Task: estimate the DFT-PBE result for VTaN2 (Imm2).
Answer: energy of formation -1.14 eV per atom

Q: What does DFT (LDA) give for Cd3SnSe3Te (Pm) (in the SnGe3Se3Te lattice)?
A: The density of states within about 0.2 eV of the Fermi level is 0.176 states/eV per atom.

Task: estimate the PET-MAD-S 1.6 (machine-learned potential) result for InBNSb (P3m1) (+1.2% isotropic strain within the (0001) plane) (remark: without LO-TO splitting).
Answer: top optical phonon 878 cm⁻¹

Task: estimate the PET-OMat-S (machine-learned potential) result for InGaPAs (R3m) (-2% biaxial strain in the (0001) plane).
Answer: volume 24.4 Å³ per atom